Simulation summary

| Compound | Space group | Method | Magnetic moment per atom [Bohr magnetons per atom] |
|---|---|---|---|
| Sr2HfZrO6 | P21/c | r²SCAN | 0.00 |
| Ca2PtI2 | R-3m | r²SCAN | 0.00 |
| Li2MgGa | Fm-3m | r²SCAN | 0.00 |
| LaZrO$_2$N | Pnma, orthorhombic | r²SCAN+rVV10 | 0.00 |
| trigonal CsZn(CO3)F | P3 | r²SCAN | 0.00 |
| HfBeZn | P-6m2, hexagonal | r²SCAN | 0.00 |
| β-ZrNCl | - | r²SCAN+rVV10 | 0.00 |
| BaAg$_2$Sn$_2$ | I4/mmm, tetragonal | r²SCAN | 0.00 |